Simulation summary

formula, system, functional, remark, length of the Ru–H bond [Å], shortest Ru–Ru bond length [Å], largest bonded Ru–Ru distance [Å], Ru–O(ads) bond length [Å]
Ru(0001) fully covered with fcc-site H, "surface Ru atom (bonded to H and 9 Ru, and to O of the adsorbate; level with the adsorbate-free surface's top heavy atom; one of 3 alike) beside adsorbed atomic O, coverage 0.99 per nm²", r²SCAN+rVV10, "at best metastable, as a reacted form is lower; a bond of the surface opens", 1.88, 2.60, 2.74, 1.99